With PBEsol ΔSCF on r2SCAN+rVV10 geometries, we obtain for a surface O atom (bonded to H and Si, and to B of the adsorbate; donating an H bond to O; level with the adsorbate-free surface's top heavy atom) beside intact adsorbed BH3 on hydroxylated α-cristobalite SiO2(101) (single silanols, 4.9 OH/nm²) (surface concentration Γ = 0.61 nm⁻²) (remark: its lab check passed, but had no case like this) a core-level O 1s binding energy (from the vacuum level of the adsorbate-free surface, calibrated to one measured line) of 539.83 eV and a core-level O 1s binding-energy shift (relative to the substrate's own line) of 1.89 eV.